First-principles data

Calculations on the V-Re compound V2Re7 (space group P-3m1) ((0001)-plane biaxial strain: -2.4%, cell clamped out of plane) with PET-OMAD-S (machine-learned potential) yield an energy relative to the unstrained cell of 39.95 meV/atom and a mean in-plane stress, positive in tension of -19.94 GPa.

Calculations on stannite CZGSe (under uniaxial strain of +1% in the [110] direction) with r²SCAN yield an energy relative to the unstrained cell of 0.556 meV/atom and a uniaxial stress, positive in tension of 0.810 GPa.

With GGA-PBEsol, we obtain for the Ru-Ir-Co-Ni compound Ru2IrCo3Ni2 (space group Pmmm) ((001)-plane biaxial strain: +1.5%, cell clamped out of plane) (remark: doubtful) an energy relative to the unstrained cell of 8.976 meV/atom.

Calculations on 2H-silicon (biaxial ε∥ = -3.6%, (11-20) plane) with Stillinger-Weber (force field) yield an energy relative to the unstrained cell of 29.86 meV/atom and a mean in-plane stress, positive in tension of -6.700 GPa.

Calculations on La2YIn3S6 (lanthanum yttrium indium sulfide) (space group C2/m) ((010)-plane biaxial strain: +2.25%, cell clamped out of plane) with PET-OMat-S (machine-learned potential) yield an energy relative to the unstrained cell of 8.123 meV/atom and a mean in-plane stress, positive in tension of 1.937 GPa.

With GFN1-xTB (tight binding), we obtain for ordered Si0.125Ge0.875 (space group P-4m2) (under uniaxial strain of -1.5% in the [001] direction) an energy relative to the unstrained cell of 1.164 meV/atom and a uniaxial stress, positive in tension of -1.026 GPa.

With SevenNet-0 (machine-learned potential), we obtain for the Ni-Co compound Ni2Co7 (space group Immm) (biaxial ε∥ = +2%, (100) plane) an energy relative to the unstrained cell of 7.603 meV/atom and a mean in-plane stress, positive in tension of 5.669 GPa.

With GGA-PBEsol, we obtain for LaTeSe2O (space group P4/nmm) ((001)-plane biaxial strain: +2.25%, cell clamped out of plane) (remark: doubtful) an energy relative to the unstrained cell of 13.41 meV/atom.

With BEEF-vdW, we obtain for BaZn2Bi2 (space group I4/mmm) (+1% uniaxial strain along [110]) (remark: doubtful: the k-mesh, or the interpolation on it, may be too coarse) an energy relative to the unstrained cell of 0.183 meV/atom and a uniaxial stress, positive in tension of 0.149 GPa.

Calculations on bismuth iridate pyrochlore (under uniaxial strain of +1.6% in the [111] direction, other dimensions fixed) with PET-MAD-S 1.6 (machine-learned potential) yield an energy relative to the unstrained cell of 3.209 meV/atom and a uniaxial stress, positive in tension of 4.915 GPa.

With MACE-MPA-0 (machine-learned potential), we obtain for hexagonal Mn3Ge (space group P63/mmc) (-0.75% uniaxial strain along [0001]) an energy relative to the unstrained cell of 0.472 meV/atom and a uniaxial stress, positive in tension of -1.712 GPa.

Calculations on GaAs5Se6Te3 (space group P3m1) (+1.5% biaxial strain in the (0001) plane) with r2SCAN+D3(BJ) yield an energy relative to the unstrained cell of 3.650 meV/atom and a mean in-plane stress, positive in tension of 1.610 GPa.

With r²SCAN, we obtain for indium vanadate (InVO4) (space group I4_1/a) (+3% shear deformation between [100] and [001]) an energy relative to the unstrained cell of 1.057 meV/atom and a shear stress of 1.013 GPa.

Calculations on NpO2F2 (space group R-3m) (+3% uniaxial strain along [11-20]) with rVV10 (remark: doubtful) yield an energy relative to the unstrained cell of 5.067 meV/atom.

Calculations on Co2Ga2Ge (cobalt gallium germanide) (space group P-3m1) ((0001)-plane biaxial strain: +2%, cell clamped out of plane) with PET-OMat-S (machine-learned potential) yield an energy relative to the unstrained cell of 10.96 meV/atom and a mean in-plane stress, positive in tension of 6.051 GPa.

Calculations on NaAgBaFeV2O8 (space group P3m1) (biaxial ε∥ = +2%, (0001) plane) with r²SCAN yield an energy relative to the unstrained cell of 5.882 meV/atom and a mean in-plane stress, positive in tension of 3.839 GPa.

Calculations on Sr2SnH8 (space group C2/m) (+2% biaxial strain in the (001) plane, other dimensions held) with PET-OMAD-S (machine-learned potential) yield an energy relative to the unstrained cell of 2.450 meV/atom and a mean in-plane stress, positive in tension of 1.307 GPa.

With r²SCAN, we obtain for InScZnO4 (space group R3m) (+2% biaxial strain in the (0001) plane, other dimensions held) an energy relative to the unstrained cell of 11.94 meV/atom and a mean in-plane stress, positive in tension of 7.491 GPa.

With r²SCAN, we obtain for HfTaV2C4 (hafnium tantalum vanadium carbide) (space group C2/m) (under uniaxial strain of +4.5% in the [100] direction) an energy relative to the unstrained cell of 30.91 meV/atom and a uniaxial stress, positive in tension of 21.34 GPa.

With PET-OMat-S (machine-learned potential), we obtain for weberite-type La3NbO7 (space group Pnma) ((100)-plane biaxial strain: +2.4%, cell clamped out of plane) an energy relative to the unstrained cell of 12.63 meV/atom and a mean in-plane stress, positive in tension of 5.138 GPa.

With GGA-PBEsol, we obtain for SrCu2O2 (strontium copper oxide) (space group I4_1/amd) ((110)-plane biaxial strain: +1.5%, cell clamped out of plane) an energy relative to the unstrained cell of 3.668 meV/atom.

Calculations on HfZr2Ag (space group P4/mmm) (+1% biaxial strain in the (110) plane) with PET-MAD-S 1.6 (machine-learned potential) yield an energy relative to the unstrained cell of 0.998 meV/atom and a mean in-plane stress, positive in tension of 0.775 GPa.

Calculations on silver indium diselenide (AgInSe2) (space group P4_2/m) (under uniaxial strain of -0.5% in the [100] direction) with GGA-PBEsol yield an energy relative to the unstrained cell of 0.033 meV/atom and a uniaxial stress, positive in tension of -0.042 GPa.

With MACE-MPA-0 (machine-learned potential), we obtain for IrAuS4 (iridium gold sulfide) (space group P2/m) (biaxial ε∥ = +0.75%, (001) plane) an energy relative to the unstrained cell of 1.093 meV/atom and a mean in-plane stress, positive in tension of 1.199 GPa.

Calculations on chalcopyrite zinc tin antimonide (biaxial ε∥ = -3%, (110) plane) with r²SCAN yield an energy relative to the unstrained cell of 18.30 meV/atom and a mean in-plane stress, positive in tension of -3.167 GPa.

With GGA-PBEsol, we obtain for YScN2 (yttrium scandium nitride) (space group C2) (biaxial ε∥ = +2%, (010) plane) an energy relative to the unstrained cell of 12.53 meV/atom and a mean in-plane stress, positive in tension of 7.814 GPa.

With SevenNet-0 (machine-learned potential), we obtain for TiSi3O8 (space group P2/m) (biaxial ε∥ = +1%, (001) plane) an energy relative to the unstrained cell of 2.549 meV/atom and a mean in-plane stress, positive in tension of 4.695 GPa.

With r²SCAN, we obtain for La2Hf2O5Se2 (space group I4/mmm) (+1.5% biaxial strain in the (001) plane, other dimensions held) (remark: doubtful: two programs disagree under PBEsol) an energy relative to the unstrained cell of 7.255 meV/atom.

With PET-OMAD-S (machine-learned potential), we obtain for SrMg6Al2 (space group P4/mmm) (+0.75% biaxial strain in the (001) plane) an energy relative to the unstrained cell of 0.221 meV/atom and a mean in-plane stress, positive in tension of 0.190 GPa.

Calculations on TiCo (space group Pm-3m) (+1% biaxial strain in the (110) plane) with MEAM (force field) yield an energy relative to the unstrained cell of 2.801 meV/atom and a mean in-plane stress, positive in tension of 3.524 GPa.

Calculations on CuInTe2 (space group I-42d) (-1% biaxial strain in the (001) plane) with GGA-PBEsol yield an energy relative to the unstrained cell of 1.192 meV/atom and a mean in-plane stress, positive in tension of -0.616 GPa.

With LDA, we obtain for zirconium triselenide (ZrSe3) (space group P2_1/m) (biaxial ε∥ = +3%, (001) plane) an energy relative to the unstrained cell of 12.69 meV/atom and a mean in-plane stress, positive in tension of 3.343 GPa.